Calculated properties

[r2SCAN] P at the Rh/TiN coincidence phase boundary with (111) planes facing each other and Ti-terminated TiN, one impurity atom per 1.00 nm², near-coincidence match of 16:13 surface cells, in-plane rotation 13.9°, misfit accommodated by straining TiN -0.4% and -0.4% (remark: not checked against measurements; an idealized interface, with no sites tried inside the TiN; the conductor would break within itself first): free-surface segregation energy of a solute from a substitutional site in bulk Rh to the Rh fracture surface (negative if bound) = -1.88 eV
[r2SCAN] Ti at the Rh Σ11 (113) symmetric tilt GB with [1-10] tilt axis (fcc), 1 solute atom per 0.84 nm² (remark: not checked against measurements): free-surface segregation energy, ΔE_seg^FS, relative to substitutional solute in bulk Rh, for the lowest-energy site on either fracture surface (negative = segregation favored) = -0.11 eV
[r2SCAN] Mn at the coherent interface of Rh(111) with Ru(0001), one solute atom per 0.75 nm², matched at 1:1 surface cells, rotated by 0°, Ru strained by -0.6% and -0.6% (remark: not checked against measurements; an idealized interface, with no sites tried inside the Ru; the host has moments that may be an artifact; the conductor would break within itself first): free-surface segregation energy of a solute from a substitutional site in bulk Rh to the Rh fracture surface (negative if bound) = -0.29 eV
[r2SCAN] Si at the coincidence interface of Rh(111) with Ta-terminated WC-type TaN(0001), one solute atom per 1.00 nm², matched at 16:13 surface cells, rotated by 13.9°, TaN strained by 1.5% and 1.5% (remark: not checked against measurements; an idealized interface, with no sites tried inside the TaN; the host has moments that may be an artifact; the conductor would break within itself first): free-surface segregation energy of a solute from a substitutional site in bulk Rh to the Rh fracture surface (negative if bound) = -0.62 eV